Q: What does AFQMC give for cubic strontium difluoride in #225?
A: The cohesive energy is 5.375 eV atom⁻¹.
Measurements on it find a cohesive energy of 5.28 eV per atom (heats of formation).